DFT results

- SrPr4Sn15 (P4/mmm), interstitial Co: r²SCAN (remark: 4f moments left out) binding energy for single-Co insertion -0.57 eV, excess volume of the cell with one added Co atom over the pristine cell 13.5 Å³, Δμ_tot of the cell upon incorporation of a single Co atom 1.15 μ_B
- tetragonal barium tungstate, (001) slab: r²SCAN (remark: on (001), next to O and W) r²SCAN co-adsorption energy of adjacent H2 fragments 0.82 eV
- Ti3AsN (Cmcm): r²SCAN G 103 GPa, elastic modulus (E) 262 GPa
- Ti3Zn2O (P4132): r²SCAN incompressibility 150 GPa
- monoclinic Ba3RuO6 (P21/c), (111) slab: r²SCAN ionisation energy 4.54 eV
- tetragonal SrRuP (P4/nmm): r2SCAN+rVV10 volume per atom 24.0 Å^3/atom
- cubic SmCu3Fe4O12 (Im-3), (100) slab: r²SCAN γ_surf 1.40 J/m2
- monoclinic Li3Al2VO6 (C2/m), (131) slab: the study of adsorption in HSE06 (starting from r2SCAN's structures) energy of adsorption of CO from the Heyd–Scuseria–Ernzerhof (HSE06) functional -0.58 eV, energy of adsorption of H2O from the Heyd–Scuseria–Ernzerhof (HSE06) functional -0.67 eV, HSE06 adsorption energy difference (CO minus H2O) 0.09 eV
- cubic SrRh2O4 (Fd-3m): r²SCAN incompressibility 167 GPa
- NiAs-type VP (P63/mmc), (10-11) surface: r2SCAN+rVV10 γ_surf 2.39 J/m2
- tetragonal ZnBe3Te4 (I-42m), put: donor, on: cation, density: saturated, kelvin: 300, level: hse06-edges: py-sc-fermi, on r2SCAN's energies with HSE06's band edges base-10 logarithm of the conduction-band electron concentration (cm⁻³) at T = 300 K 7.8, log₁₀ ND (dissolved donors, cm⁻³) 18.4, depth of the electron chemical potential below the bottom of the conduction band at 300 K 0.67 eV
- triclinic Al7RhRu8O32 (P-1): r²SCAN G 113 GPa, elastic modulus (E) 292 GPa
- orthorhombic Ti2Sn3O10 (Cmm2), substitutional Ga impurity at the Sn site: derived from HSE06, and from the study of a defect (r2SCAN, against HSE06's band edges, with one trapped carrier's self-interaction removed) distance from the dopant's acceptor transition level to the nearer of the VBM and CBM 0.46 eV
- tetragonal SmTiPt6 (P4/mmm): r²SCAN (remark: 4f moments left out) magnetization M 0.00 μB per atom
- orthorhombic Co2Ga (Pnma): r²SCAN max. atomic moment 1.61 μ_B, Js 0.99 T, magnitude of the spin polarization at the Fermi level 2 %, min(E_non-FM) − EFM 53 meV per magnetic atom
- dolomite-type SrSn(BO3)2 (R-3): r2SCAN+rVV10 E_f -2.67 eV/atom
- orthorhombic heptachromium tricarbide (Pnma), (100) slab, non-spin-polarized: GGA-PBEsol WF 4.69 eV
- Mn2VSbO6 (P21/c): r2SCAN+U volumetric mass density 5.80 g/cm^3, energy relative to competing phases 35 meV per atom
- BiTeSe4 (P2/m), (100) surface: r2SCAN+D3 WF 5.81 eV
- cubic Y2ZnSe4 (Fd-3m): r²SCAN magnetization M 0.00 μB per atom
- monoclinic Ge2TeS (P21/m): r²SCAN G 17 GPa, elastic modulus (E) 40 GPa
- monoclinic NpTaO4 (C2/c): r²SCAN max. atomic moment 3.40 μ_B, Js 0.00 T, min(E_non-FM) − EFM -6 meV per magnetic atom
- orthorhombic GdMg2Cu (Cmcm), (023) slab: r²SCAN WF 3.43 eV
- monoclinic CuGe2As3 (Cc), (001) slab: r²SCAN r2SCAN molecular adsorption energy of H2O -0.32 eV